Calculated properties

3R-MoSSe (R3m), sheet, 4 layers / HSE06 (remark: doubtful: the step to a band edge, which was taken from another method's bands, may not hold here) / ionization potential 6.21 eV
diamond cubic Si (Fd-3m), (111) surface, 15.8 Å film, hydrogen-capped / RPBE / ionization potential 4.76 eV
Ag2ClBr (11-20) surface (No. 166), 8.1 Å thick film / revPBE / ionization potential 5.66 eV
WMoS4 (Cm), sheet, 1 layer / HSE06@PBE / ionization potential 5.99 eV
Ga2AlAs2Sb (11-20) surface (No. 156), 4.1 Å thick film / LDA / ionization potential 5.44 eV
LaCl3, (0001) thin film, ~9 Å thick, outermost Cl replaced by Br / PBE / ionization potential 6.82 eV
SnGeO4 (I41md), (110) surface, 9.4 Å film / HSE06@PBE / ionization potential 9.34 eV
CaCd2P2 (11-20) surface (No. 164), 6.4 Å thick film / r²SCAN / ionization potential 4.62 eV
BaHCl, (100) thin film, ~9 Å thick, outermost Ba replaced by Ca / LAK / ionization potential 6.32 eV
Ga3SeS2 (No. 12), isolated sheet, 3-layer / RPBE+D4 / ionization potential 5.41 eV
YScAlN3 (11-20) surface (No. 156), 4.8 Å thick film / PBEsol / ionization potential 3.48 eV
ZrO2 (1 0 0) surface (No. 12), 6.3 Å thick film / revPBE / ionization potential 7.36 eV
Ga2SeS (P-3m1), sheet, 2 layers / r2SCAN+D3(BJ) / ionization potential 5.89 eV
HgP4 (0 1 0) surface (No. 14), 15.6 Å thick film / optB86b-vdW / ionization potential 5.09 eV
MgZnO2 (11-20) surface (No. 156), 6.6 Å thick film / HSE06@PBE / ionization potential 7.30 eV
Cd2SSe (P3m1), (11-20) surface, 8.4 Å film / LDA / ionization potential 6.16 eV